First-principles data

crystal	system	functional	remark	ΔE_B(Zn 1s, initial state) with respect to the pristine-film Zn average [eV]	initial-state Zn 1s core-level shift (CLS) from the same atom's binding energy in the pristine structure [eV]
amorphous gallium-zinc oxide (1:5 Ga:Zn)	Zn atom (bonded to 4 O; 2.99 Å from the defect) at interstitial H (charge -1; as H on metal; nearest metals Zn at 1.6 Å, Zn at 1.7 Å, Zn at 2.4 Å, Zn at 2.4 Å and Zn at 3.0 Å)	r2SCAN	not checked against measurements; a learned potential made the glass; usually not the lowest form at this charge; without the cell's charged background, about 0.2 eV higher per unit of positive charge; with the core hole its sign may differ	-0.33	-0.39
amorphous indium-zinc oxide (1:3 In:Zn)	Zn atom (bonded to 4 O; 3.48 Å from the defect) at interstitial H (charge -1; as H on metal; nearest metals Zn at 1.6 Å, Zn at 1.7 Å, Zn at 2.7 Å, In at 2.9 Å and Zn at 3.2 Å)	r2SCAN	not checked against measurements; a learned potential made the glass; usually not the lowest form at this charge; includes a lasting rearrangement of the glass; without the cell's charged background, about 0.2 eV higher per unit of positive charge; with the core hole its sign may differ	0.29	0.16
amorphous gallium-zinc oxide (2:1 Ga:Zn)	Zn atom (bonded to 4 O; 3.32 Å from the defect) at interstitial H (charge +1; as a hydroxyl; nearest metals Zn at 2.4 Å, Ga at 2.5 Å, Ga at 2.8 Å, Ga at 2.8 Å and Ga at 2.9 Å)	r2SCAN	not checked against measurements; a learned potential made the glass; includes a lasting rearrangement of the glass; without the cell's charged background, about 0.2 eV higher per unit of positive charge; with the core hole its sign may differ	0.39	0.00
amorphous In-Ga-Zn oxide (In:Ga:Zn = 5:1:6)	Zn atom (bonded to 4 O; 3.68 Å from the defect) at an O vacancy (charge +2; the missing O was bonded to 1 In, 1 Ga and 2 Zn; nearest metals Zn at 1.9 Å, Zn at 2.2 Å, Ga at 2.4 Å, In at 2.6 Å and Zn at 3.1 Å)	r2SCAN	not checked against measurements; a learned potential made the glass; without the cell's charged background, about 0.2 eV higher per unit of positive charge; with the core hole its sign may differ	0.00	-0.20
amorphous gallium-zinc oxide (1:2 Ga:Zn)	Zn atom (bonded to 4 O; 3.21 Å from the defect) at an O vacancy holding one H (charge -1; as H on metal; the missing O was bonded to 1 Ga and 2 Zn; nearest metals Zn at 1.4 Å, Ga at 1.6 Å, Zn at 2.3 Å, Zn at 3.2 Å and Zn at 3.3 Å)	r2SCAN	not checked against measurements; a learned potential made the glass; metals trap two of the electrons, and in HSE06 such forms are almost never as stable as charge +1; without the cell's charged background, about 0.2 eV higher per unit of positive charge; with the core hole its sign may differ	-0.20	0.02
amorphous InGaZnO4 quenched at 3 K/ps	Zn atom (bonded to 3 O; 3.97 Å from the defect) at interstitial H (charge -1; as a hydroxyl; nearest metals Ga at 2.4 Å, Ga at 2.4 Å, Zn at 2.6 Å, Ga at 3.2 Å and Ga at 3.3 Å)	r2SCAN	not checked against measurements; a learned potential made the glass; it may ionize in a larger cell; metals trap two of the electrons, and in HSE06 such forms are almost never as stable as charge +1; without the cell's charged background, about 0.2 eV higher per unit of positive charge; with the core hole its sign may differ	0.67	-0.12
amorphous gallium-zinc oxide (1:1 Ga:Zn)	Zn atom (bonded to 4 O; 3.15 Å from the defect) at an O vacancy (charge +2; the missing O was bonded to 2 Ga and 1 Zn; nearest metals Zn at 1.6 Å, Ga at 2.2 Å, Ga at 2.6 Å, Zn at 3.2 Å and Ga at 3.3 Å)	r2SCAN	not checked against measurements; a learned potential made the glass; includes a lasting rearrangement of the glass; without the cell's charged background, about 0.2 eV higher per unit of positive charge; with the core hole its sign may differ	-0.02	-0.04
non-crystalline In–Ga–Zn oxide with [In]:[Ga]:[Zn] = 1:1:2	Zn atom (bonded to 4 O; 3.51 Å from the defect) at an O vacancy (charge 0; the missing O was bonded to 1 In, 1 Ga and 2 Zn; nearest metals Ga at 1.6 Å, In at 1.6 Å, Zn at 2.7 Å, Zn at 2.9 Å and Ga at 3.1 Å)	r2SCAN	not checked against measurements; a learned potential made the glass; with the core hole its sign may differ	-0.37	0.19
amorphous indium-zinc oxide (1:5 In:Zn)	Zn atom (neighbours O at 1.94, 1.96, 1.96 and 2.11 Å; nearest metal Zn at 2.72 Å; 2.5 Å from the defect) at an O vacancy (charge +2; the missing O was bonded to 4 Zn; nearest metals Zn at 2.1 Å, Zn at 2.4 Å, Zn at 2.5 Å, Zn at 3.1 Å and Zn at 3.2 Å)	r2SCAN	not checked against measurements; a learned potential made the glass; includes a lasting rearrangement of the glass; without the cell's charged background, about 0.2 eV higher per unit of positive charge; with the core hole its sign may differ	0.38	0.55
amorphous In-Zn oxide (In:Zn = 1:2)	Zn atom (bonded to 4 O; 3.72 Å from the defect) at an O vacancy holding two H (charge 0; as two H on metals; the missing O was bonded to 1 In and 3 Zn; nearest metals Zn at 1.9 Å, Zn at 2.0 Å, In at 2.1 Å, Zn at 2.7 Å and Zn at 2.9 Å)	r2SCAN	not checked against measurements; a learned potential made the glass; with the core hole its sign may differ	0.03	0.07
non-crystalline In–Ga–Zn oxide with [In]:[Ga]:[Zn] = 1:4:1	Zn atom (bonded to 3 O; to 4 O without the defect; 3.38 Å from the defect) at an O vacancy holding one H (charge +1; as H on metal; the missing O was bonded to 1 In and 2 Ga; nearest metals Ga at 2.0 Å, In at 2.1 Å, Ga at 2.2 Å, Ga at 3.1 Å and In at 3.6 Å)	r2SCAN	not checked against measurements; a learned potential made the glass; without the cell's charged background, about 0.2 eV higher per unit of positive charge; with the core hole its sign may differ	0.79	0.70
amorphous In-Ga-Zn oxide (In:Ga:Zn = 2:3:1)	Zn atom (bonded to 4 O; 3.22 Å from the defect) at an O vacancy (charge 0; the missing O was bonded to 2 Ga and 1 Zn; nearest metals Ga at 1.5 Å, Zn at 1.8 Å, In at 2.5 Å, Ga at 3.0 Å and Zn at 3.2 Å)	r2SCAN	not checked against measurements; a learned potential made the glass; with the core hole its sign may differ	-0.23	-0.21
amorphous In-Ga-Zn oxide (In:Ga:Zn = 1:1:4)	Zn atom (bonded to 4 O; 3.89 Å from the defect) at an O vacancy with one H 2.9 Å away (charge -1; as H on metal; the missing O was bonded to 4 Zn; the metals nearest to the vacant site are Zn at 1.1 Å, Zn at 1.6 Å, Zn at 2.2 Å, Zn at 3.2 Å and Zn at 3.3 Å)	r2SCAN	not checked against measurements; a learned potential made the glass; metals trap two of the electrons, and in HSE06 such forms are almost never as stable as charge +1; includes a lasting rearrangement of the glass; without the cell's charged background, about 0.2 eV higher per unit of positive charge; with the core hole its sign may differ	-0.08	0.04
non-crystalline In–Ga–Zn oxide with [In]:[Ga]:[Zn] = 1:3:6	Zn atom (bonded to 4 O; 3.76 Å from the defect) at an O vacancy (charge 0; the missing O was bonded to 1 Ga and 3 Zn; nearest metals Zn at 1.5 Å, Ga at 2.2 Å, Zn at 2.4 Å, Zn at 2.6 Å and Ga at 3.1 Å)	r2SCAN	not checked against measurements; a learned potential made the glass; it may ionize in a larger cell; with the core hole its sign may differ	0.34	0.00
amorphous indium-zinc oxide (5:1 In:Zn)	Zn atom (bonded to 4 O; 2.71 Å from the defect) at an O vacancy (charge 0; the missing O was bonded to 2 In and 1 Zn; nearest metals Zn at 1.7 Å, In at 2.1 Å, In at 2.5 Å, Zn at 2.7 Å and In at 3.0 Å)	r2SCAN	not checked against measurements; a learned potential made the glass; it may ionize in a larger cell; with the core hole its sign may differ	0.37	0.48
non-crystalline In–Ga–Zn oxide with [In]:[Ga]:[Zn] = 2:1:2	Zn atom (with a share of the trapped electrons; neighbours O at 1.94, 2.04 and 2.06 Å; nearest metal Zn at 2.44 Å; 4.71 Å from the defect) at interstitial H (charge -1; as a hydroxyl; nearest metals Zn at 2.6 Å, In at 2.6 Å, In at 2.9 Å, In at 2.9 Å and In at 3.0 Å)	r2SCAN	not checked against measurements; a learned potential made the glass; it may ionize in a larger cell; metals trap two of the electrons, and in HSE06 such forms are almost never as stable as charge +1; without the cell's charged background, about 0.2 eV higher per unit of positive charge; with the core hole its sign may differ	0.64	0.39